Computed values

amorphous HfO2 with 6.7 OH per nm², reaction C4H12NOSi* + H2O → C4H13NOSi + OH* at a full inhibitor layer of bis(dimethylamino)dimethylsilane (bound by SiMe2(NMe2)2 + H* → SiC4H12N* + C2H7N; 1.7 per nm²), 1.19 nm² cell, gas at 10 Pa
functional: transition-state theory on r2SCAN+rVV10
remark: this method missed its lab check on layers' densities and losses; one patch of a glass that a learned potential made
lg of the reactive collision probability at the surface at 250 °C: -6.6

the gas-phase oxidative addition CuCl + H2 → CuH2Cl
functional: transition-state theory with Eckart tunneling on ωB97M-V//ωB97X-D3(BJ)
remark: this method missed its lab check on rates; needs a change of spin, so may be far slower; may be far slower at low pressure; a path in another spin may be far faster
decadic logarithm of the limiting high-pressure reaction probability per collision for the S = 1 pathway at 100 °C: -48.0
decadic logarithm of the limiting high-pressure reaction probability per collision for the S = 1 pathway at 200 °C: -38.3
decadic logarithm of the limiting high-pressure reaction probability per collision for the S = 1 pathway at 300 °C: -31.8
decadic logarithm of the limiting high-pressure reaction probability per collision for the S = 1 pathway at 400 °C: -27.3

clean Ru(0001) surface, reaction AlMe3 → AlCH3* + CH3* + CH3* (in which further bonds part too; AlMe3 = trimethylaluminium), 10 Pa gas pressure, 1.01 nm² cell
functional: transition-state theory on rev-vdW-DF2//r2SCAN+rVV10
remark: this method missed its lab check on sticking probabilities; an upper limit; no saddle was found
lg of the reactive collision probability at the surface at 250 °C: 0.0

the gas-phase oxygen transfer MoO2Cl2 + CO → MoOCl2 + CO2
functional: transition-state theory with Eckart tunneling on ωB97M-V//ωB97X-D3(BJ)
remark: this method missed its lab check on rates; needs a change of spin, so may be far slower
high-pressure-limit log₁₀(reaction efficiency per collision) on the singlet PES at 100 °C: -23.1
high-pressure-limit log₁₀(reaction efficiency per collision) on the singlet PES at 200 °C: -19.1
high-pressure-limit log₁₀(reaction efficiency per collision) on the singlet PES at 300 °C: -16.5
high-pressure-limit log₁₀(reaction efficiency per collision) on the singlet PES at 400 °C: -14.7

bimolecular gas-phase exchange SnCl4 + Zn(C2H5)2 → Sn(C2H5)Cl3 + Zn(C2H5)Cl
functional: transition-state theory with Eckart tunneling on ωB97M-V//ωB97X-D3(BJ)
remark: not checked against measurements
log10 of the reaction efficiency k/k_coll at 100 °C in the high-pressure limit: -7.3
log10 of the reaction efficiency k/k_coll at 200 °C in the high-pressure limit: -7.0
log10 of the reaction efficiency k/k_coll at 300 °C in the high-pressure limit: -6.8
log10 of the reaction efficiency k/k_coll at 400 °C in the high-pressure limit: -6.7

a-Si3N4 slab terminated by NH2 (4.3 nm⁻²) and NH (4.3 nm⁻²), reaction [C5H7O2]* + Hf(OtBu)4 → OtBu* + [C5H7O2]Hf(OtBu)3 (Hf(OtBu)4 = tetrakis(tert-butoxo)hafnium) at a full inhibitor layer of acetylacetone (enol) (bound by Hacac + NH2* → C5H7O2* + NH3; 3.4 per nm²), 10 Pa gas pressure, 1.16 nm² cell
functional: transition-state theory on ωB97M-V//r2SCAN+rVV10
remark: not checked against measurements; from a constrained structure, not a true saddle; its edge-sharing tetrahedra may be unusually reactive; one patch of a glass that a learned potential made; the slab has a lower form; with estimated vibrations
lg of the reactive collision probability at the surface at 250 °C: -67.3

the gas-phase insertion WH2Cp2 + SiCl2 → WH(SiHCl2)Cp2
functional: transition-state theory with Eckart tunneling on ωB97M-V//ωB97X-D3(BJ)
remark: this method missed its lab check on rates; may be far slower at low pressure
log10 of the reaction efficiency k/k_coll at 100 °C in the high-pressure limit: -11.6
log10 of the reaction efficiency k/k_coll at 200 °C in the high-pressure limit: -10.4
log10 of the reaction efficiency k/k_coll at 300 °C in the high-pressure limit: -9.6
log10 of the reaction efficiency k/k_coll at 400 °C in the high-pressure limit: -9.0

bare Co(0001), reaction [C6H5N]H* + MoO2Cl2 → [C6H5N]MoOCl2(OH)* at a full inhibitor layer of aniline (bound by aniline → C6H6N* + ½ H2; 2.0 per nm²), less one molecule per cell,, 1.47 nm² cell, gas at 10 Pa
functional: transition-state theory on rev-vdW-DF2//r2SCAN+rVV10
remark: not checked against measurements; a higher saddle may lie on the way; an upper limit; with estimated vibrations
lg of the reactive collision probability at the surface at 400 °C: 0.0

gas-phase abstraction Ru(PhEt)(chd) + OH → Ru(cyclo[C(CH2CH2)CHCHCHCHCH])(chd) + H2O, PhEt: ethylbenzene, chd: 1,3-cyclohexadiene
functional: transition-state theory with Eckart tunneling on ωB97M-V//ωB97X-D3(BJ)
remark: not checked against measurements; overstated, as the saddle lies below the reactants
log10 of the reaction efficiency k/k_coll at 100 °C in the high-pressure limit: -3.9
log10 of the reaction efficiency k/k_coll at 200 °C in the high-pressure limit: -4.0
log10 of the reaction efficiency k/k_coll at 300 °C in the high-pressure limit: -4.1
log10 of the reaction efficiency k/k_coll at 400 °C in the high-pressure limit: -4.1

gas-phase protolysis Ir(C2H4)2Cp + CH3OH → Ir(C2H4)2(CH3O) + CpH
functional: transition-state theory with Eckart tunneling on ωB97M-V//ωB97X-D3(BJ)
remark: this method missed its lab check on rates
log10 of the reaction efficiency k/k_coll at 100 °C in the high-pressure limit: -27.0
log10 of the reaction efficiency k/k_coll at 200 °C in the high-pressure limit: -21.2
log10 of the reaction efficiency k/k_coll at 300 °C in the high-pressure limit: -18.0
log10 of the reaction efficiency k/k_coll at 400 °C in the high-pressure limit: -16.1

gas-phase ligand exchange MoCp2Cl2 + AlH3 → MoHCp2Cl + AlH2Cl
functional: transition-state theory with Eckart tunneling on ωB97M-V//ωB97X-D3(BJ)
remark: not checked against measurements; overstated, as the saddle lies below the reactants
log10 of the reaction efficiency k/k_coll at 100 °C in the high-pressure limit: -5.8
log10 of the reaction efficiency k/k_coll at 200 °C in the high-pressure limit: -5.7
log10 of the reaction efficiency k/k_coll at 300 °C in the high-pressure limit: -5.6
log10 of the reaction efficiency k/k_coll at 400 °C in the high-pressure limit: -5.5

gas-phase reaction Hf(CH3O)3Cp + Si(OH)(CH3)(OSiH3)2 → Hf(OSi(CH3)(OSiH3)2)(CH3O)2Cp + CH3OH, second reactant: a molecular model of a silanol beside a methyl; surface modeled: a low-k organosilicate
functional: transition-state theory with Eckart tunneling on ωB97M-V//ωB97X-D3(BJ)
remark: not checked against measurements; overstated, as the saddle lies below the reactants
log10 of the reaction efficiency k/k_coll at 100 °C in the high-pressure limit: -2.8
log10 of the reaction efficiency k/k_coll at 200 °C in the high-pressure limit: -4.2
log10 of the reaction efficiency k/k_coll at 300 °C in the high-pressure limit: -5.1
log10 of the reaction efficiency k/k_coll at 400 °C in the high-pressure limit: -5.6